First-principles data

Within DFT-r2SCAN, a Ga atom (neighbours O at 1.90, 1.91, 1.93 and 1.94 Å; H at 1.71 Å; nearest metal Ga at 2.84 Å; 1.71 Å from the defect) at an O vacancy with one H 2.9 Å away (charge -1; as H on metal; the missing O was bonded to 4 Ga; the metals nearest to the vacant site are Ga at 1.4 Å, Ga at 1.5 Å, Ga at 2.4 Å, Ga at 3.5 Å and Ga at 3.8 Å) in non-crystalline In-Ga oxide of metal composition In:Ga = 1:5 (remark: not checked against measurements; a learned potential made the glass; metals trap two of the electrons, and in HSE06 such forms are almost never as stable as charge +1; without the cell's charged background, about 0.2 eV higher per unit of positive charge; with the core hole its sign may differ) is found to have an initial-state Ga 1s core-level shift (CLS) from the mean Ga binding energy in the defect-free film of 0.05 eV and an initial-state ΔBE(Ga 1s) vs. the same atom without the defect of -0.37 eV.